Simulation summary

| Formula | Space group | Theory | Remark | Formation enthalpy [eV per atom] | lab value |
|---|---|---|---|---|---|
| RuPd | Pm-3m | r2SCAN | - | 0.54 | - |
| olivine-type LiCdPO4 | - | r2SCAN | doubtful: it includes the strain energy of another functional's geometry | -2.29 | - |
| millerite (nickel monosulfide) | - | PBE | - | -0.37 | formation enthalpy -82 kJ/mol (millerite, 298.15 K) |
| YLuO3 | P-3m1 | MACE-MPA-0 (machine-learned potential) | - | -3.70 | - |
| K2PbZnAs2 | P-6m2 | r2SCAN | - | -0.30 | - |
| TaVN2 | P-6 | TPSS | doubtful: it includes the strain energy of another functional's geometry | -1.05 | - |
| Hf2TiN3 | P2/m | PET-OMAD-S (machine-learned potential) | - | -1.93 | - |
| ordered Cd0.25Mg0.75O | Cm | SevenNet-0 (machine-learned potential) | - | -2.23 | - |
| HfMoVC2 | R3m | LDA | doubtful: it includes the strain energy of another functional's geometry | -0.50 | - |
| Ta3Nb4C7 | C2/m | MS2 | doubtful: it includes the strain energy of another functional's geometry | -0.58 | - |
| rock-salt cadmium(II) oxide | - | r2SCAN+D3(BJ) | - | -1.27 | formation enthalpy -258.2 kJ/mol (monteponite) |
| TiSiC2 | P63mc | PBE | - | -0.13 | - |